Simulation summary

crystal & case & theory & remark & result \\
\hline
Hf$_{0.5}$Zr$_{0.5}$O$_2$ with the monoclinic P21/c structure and dual cation substitution by La (3.12%) and Ta (3.12%) & no applied stress, one SQS realization with cell contents Hf$_{15}$Zr$_{15}$LaTaO$_{64}$ & r2SCAN+rVV10 & not checked against measurements & B$_{VRH}$ 168 GPa; G$_{VRH}$ 96 GPa \\
bare Si(100), with buckled dimers (p(2×2)) & reaction PH3 → PH2* + H*, 1.18 nm² cell, gas at 10 Pa & transition-state theory on HSE06-D3(BJ)//r2SCAN+rVV10 & r2SCAN+rVV10 missed its lab check on sticking probabilities; a lower path may exist & Arrhenius activation energy of the reaction from the adsorbed state at 250 °C 0.42 eV; log10 of the rate constant from the adsorbed state in s⁻¹ at 250 °C 8.4; common logarithm of the rate coefficient for the reverse process (per second) at 250 °C 0.2; log10 of the forward turnover frequency in s⁻¹ at 250 °C, neglecting the reverse reaction 4.6 \\
bare Cu(100) surface & ordered monolayer of the thiol C12H26S (R-SH → RS* + ½ H2, R = dodecyl), Γ = 3.94 molecules nm⁻², 1/cell & rev-vdW-DF2 & not checked against measurements; without the metal adatoms that real thiolates bind & ΔE$_{rxn}$ per molecule (vs uncoated surface + gas, negative if favourable) -2.41 eV; ΔE$_{rxn}$ per unit area (vs uncoated surface + gas, negative if exothermic) -9.5 eV/nm² \\
Cu2O(100) with 5.6 bridging OH per nm² (a model of copper's native oxide) & reaction butanal → C4H7O* + H* (as an enolate), 1.43 nm² cell & r2SCAN+rVV10 & not checked against measurements & energy of the adsorbed products relative to the separated reactants, with surface annealing -0.48 eV \\
gaseous GeI4⁺ & doublet, rearranged, cation of: germanium tetraiodide & ωB97X-D3(BJ) & - & Hirshfeld atomic charge of Ge 0.25 e; lowest I Hirshfeld atomic charge 0.12 e; most positive stockholder (Hirshfeld) charge of any I atom 0.25 e; Hirshfeld atomic spin population of germanium 0.01; lowest Hirshfeld spin population (N$_α$ − N$_β$) on one I atom -0.01; maximum Hirshfeld net spin (α − β) at any one iodine centre 0.50 \\
low-density amorphous InGaZnO$_4$ (5.24 g/cm³) & In atom (bonded to 5 O; 3.74 Å from the defect) at an O vacancy holding one H (charge -1; as H on metal; the missing O was bonded to 2 In, 1 Ga and 1 Zn; nearest metals Zn at 1.8 Å, Ga at 1.9 Å, In at 2.0 Å, In at 2.6 Å and In at 3.8 Å) & HSE06 on r2SCAN geometries & such values missed their lab check, which had only other elements; a learned potential made the glass; it may ionize in a larger cell; metals trap two of the electrons, and in HSE06 such forms are almost never as stable as charge +1 & ¹¹⁵In NMR quadrupolar coupling parameter C_Q 219 MHz \\
gaseous PtBr2 & name: platinum dibromide & ωB97M-V//ωB97X-D3(BJ) & not checked against measurements; a ground state's spin is unsure & adiabatic ionization potential 10.10 eV \\
dmap adsorbed on Ni-terminated δ-Ni2Si(100) (axes b < a < c) & dmap: 1-dimethylamino-2-propoxide & optB88-vdW//rev-vdW-DF2 & the same calculation in rev-vdW-DF2 missed its lab check & formation energy with CH$_4$(g), H$_2$O(g), NH$_3$(g) and H$_2$(g) as reference species 2.46 eV \\
B1 lanthanum monotelluride & r2SCAN-relaxed structure & r2SCAN + Boltzmann transport with a constant mean free path & not checked against measurements; without dispersion, so weakly bound layers or chains may lie too far apart & transverse orbital magnetoresistance Δρ/ρ at Bλ = 100 T nm (averaged over three axes) 0.54 %; transverse orbital magnetoresistance Δρ/ρ at Bλ = 1000 T nm (averaged over three axes) 10 %; longitudinal orbital magnetoresistance Δρ/ρ at Bℓ = 100 T nm, averaged over three axes 0.38 %; longitudinal orbital magnetoresistance Δρ/ρ at Bℓ = 1000 T nm, averaged over three axes 2.5 % \\
am-HfO$_2$ with a surface OH concentration of 6.7 per nm² & C atom (bonded to O and 2 C, and to O of the surface) of intact adsorbed hexafluoroacetylacetone (enol), surface concentration Γ = 0.84 nm⁻² & r2SCAN ΔSCF on r2SCAN+rVV10 geometries & its lab check passed, but had no case like this; one small patch, and a learned potential made the glass; at best metastable, as a reacted form is lower; a bond of the surface opens & C 1s core-electron binding energy (CEBE) from the adsorbate-free substrate's vacuum level on a scale anchored to one measured line 293.52 eV \\
free pair of neutral sulfur and rubidium atoms & lowest electronic state found, relative to the separated-atom limit & scalar-relativistic LDA & not checked against measurements & potential energy of interaction with the atoms 0.2 Å apart 10926.4 eV; potential energy of interaction with the atoms 0.25 Å apart 6700.9 eV; potential energy of interaction with the atoms 0.3 Å apart 4359.9 eV; potential energy of interaction with the atoms 0.35 Å apart 2998.3 eV; potential energy of interaction with the atoms 0.4 Å apart 2160.3 eV; potential energy of interaction with the atoms 0.45 Å apart 1592.4 eV \\
the gas-phase reaction InMe2(dmp) + HF → InMe2F + NMe2Pr & dmp: 3-dimethylaminopropyl & transition-state theory on r2SCAN-D4//PBE0-D3(BJ) & not checked against measurements; the barrier from the reactants' complex may be much higher & log10 of the reaction frequency per molecule (s⁻¹) in 100 Pa of co-reactant at 200 °C 2.2; log10 of the reaction frequency per molecule (s⁻¹) in 100 Pa of co-reactant at 300 °C 2.3; log10 of the reaction frequency per molecule (s⁻¹) in 100 Pa of co-reactant at 400 °C 2.4 \\
non-crystalline In–Ga–Zn oxide with [In]:[Ga]:[Zn] = 1:1:2 & O atom (of a hydroxyl; neighbours Ga at 1.88 Å (which has 4 O), Zn at 2.04 Å (4 O); H at 0.981 Å; 0.98 Å from the defect) at interstitial H (charge +1; as a hydroxyl; nearest metals Ga at 2.3 Å, Zn at 2.4 Å, Ga at 2.7 Å, Zn at 2.9 Å and Ga at 3.6 Å) & LAK with a full core hole on r2SCAN geometries & such values missed their lab check; a learned potential made the glass & O K-edge onset energy relative to that of the same atom in the defect-free cell 1.69 eV; O K-edge absorption centroid shift relative to the same atom without the defect 0.33 eV \\
gaseous Ru(MeCp)2 & 10 Pa in 100 Pa of N2 & unimolecular rate theory on ωB97M(2)//PBE0-D3(BJ) & the same calculation in ωB97M-V missed its lab check on main-group rates & lg(k$_{upper}$ / s⁻¹) at 100 °C, one-step unimolecular decomposition, sum over channels -37.4; lg(k$_{upper}$ / s⁻¹) at 200 °C, one-step unimolecular decomposition, sum over channels -25.9; lg(k$_{upper}$ / s⁻¹) at 300 °C, one-step unimolecular decomposition, sum over channels -18.4; lg(k$_{upper}$ / s⁻¹) at 400 °C, one-step unimolecular decomposition, sum over channels -13.2; minimum possible temperature for the overall single-step unimolecular decomposition rate to reach 0.01 s⁻¹ 790 °C \\
am-SiO$_2$ with a surface OH concentration of 4.1 per nm² & N atom (in a molecule with no bond to the surface; bonded to 2 C and Si; accepting an H bond from O; one of 2 alike) of intact adsorbed SiH(NMe2)3, surface concentration Γ = 0.69 nm⁻² & r2SCAN ΔSCF on r2SCAN+rVV10 geometries & not checked against measurements; one small patch, and a learned potential made the glass; the surface is metastable, as it has a lower form & N 1s XPS chemical shift vs. gas-phase SiH[N(CH3)2]3 (N bonded to 2 C and Si) 0.62 eV; N 1s core-level shift in the initial-state approximation, referenced to N bonded to 2 C and Si in gaseous HSi(NMe2)3 1.40 eV; final-state (screening) part of the N 1s shift (relative to N bonded to 2 C and Si in gaseous SiH(NMe2)3) -0.78 eV \\
Mo(N(CH3)2)2 adsorbed on Si-terminated tetragonal MoSi2(112) precovered with 14.5 Si per nm² & simulation cell of 1.65 nm² in the surface plane & optB88-vdW//rev-vdW-DF2 & the same calculation in rev-vdW-DF2 missed its lab check on clean surfaces; the surface itself rearranges; the search may have missed a lower arrangement of the layer & ΔE$_{form}$ (ref. Mo(s), CH$_4$(g), NH$_3$(g), H$_2$(g)) 2.67 eV \\
clean Ru(0001) surface & C atom (in C6H13S; bonded to 3 H and C) of reacted HexSH (split into C6H13S (on Ru) and H (on Ru)), surface concentration Γ = 0.99 nm⁻² & r2SCAN+rVV10 & other products may be lower & d$_{min}$(C–H) 1.09 Å; largest bond length d(C–H) 1.10 Å; C–C bond length 1.52 Å; vertical offset Δz from the highest non-H atom of the pre-adsorption surface 3.5 Å \\
Bi_Ta in a-Ta$_2$N & averaged over sites & r²SCAN & not checked against measurements; a learned potential made the glass; only 1 site gave a value; sites were chosen for an easy hop of the host's atom & hopping barrier to a neighbouring vacant Ta site 1.07 eV \\
H-covered 4H-SiC(11-20) & reaction SiHCl(g) + H* → SiH2Cl* (insertion in a surface bond) at a surface Si atom, 1.07 nm² cell & RPBE//r2SCAN+rVV10 & not checked against measurements & activation energy with respect to the adsorbed reactant 0.45 eV; transition-state energy relative to the separated reactants 0.24 eV; reverse barrier 1.61 eV \\
clean germanium (001) surface with a 2×1 reconstruction & reaction GeH4(g) → GeH3* + H* (dissociative adsorption) at the two atoms of one dimer (bare Ge and bare Ge), 2.56 nm² slab cell & transition-state theory on r2SCAN+rVV10 & this method missed its lab check on barriers & decadic logarithm of the rate per available site in 1/s, from the gas phase over the barrier, at 1 Torr and 300 °C 0.9; decadic logarithm of the rate per available site in 1/s, from the gas phase over the barrier, at 1 Torr and 400 °C 1.2; decadic logarithm of the rate per available site in 1/s, from the gas phase over the barrier, at 1 Torr and 500 °C 1.5; base-10 logarithm of the rate constant (s⁻¹) at 300 °C, with the adsorbed state as the initial state 7.2; base-10 logarithm of the rate constant (s⁻¹) at 400 °C, with the adsorbed state as the initial state 8.0; base-10 logarithm of the rate constant (s⁻¹) at 500 °C, with the adsorbed state as the initial state 8.6 \\
monoclinic zirconia & O interstitial complexed with interstitial H (O$_\text{i}$–H$_\text{i}$), charge 0, spin 1/2, about C1 symmetry, nucleus: Zr with 7 O at 2.04 to 2.30 Å, 2.22 Å from the atom with the most spin & DD-PBE0 on HSE06 geometries & this charge is never the stable one; the isotropic part is numerically unsure by about 3 MHz; the isotropic part lacks core polarization & isotropic ⁹¹Zr HFCC 7.17 MHz \\
clean (10$\bar{1}$0) surface of AlN & C atom (bonded to 2 O, and to N of the surface) of intact adsorbed CO2, surface concentration Γ = 1.08 nm⁻² & PBEsol ΔSCF on r2SCAN+rVV10 geometries & not checked against measurements; less sure, as electrons probably drifted into a level that the hole pulls down & C 1s binding energy shift relative to C bonded to 2 O in gas-phase CO$_2$ -3.35 eV \\
cleavage of iodine from surface-bound Al(CH$_3$)$_3$I, with Al(CH$_3$)$_3$ and I both staying adsorbed, on Al$_3$Ta(110) terminated by aluminum & - & r2SCAN+rVV10//rev-vdW-DF2 & the same calculation in rev-vdW-DF2 missed its lab check; only an estimate, as no saddle converged & energy barrier for the surface reaction from the adsorbed initial state 0.26 eV \\
an isolated pair of neutral H and Ti atoms & lowest electronic state found, head-on collision, by centre-of-mass energy & scalar-relativistic Hartree-Fock & not checked against measurements & minimum internuclear distance at a collision energy of 1000 eV 0.1414 Å; minimum internuclear distance at a collision energy of 3000 eV 0.0678 Å \\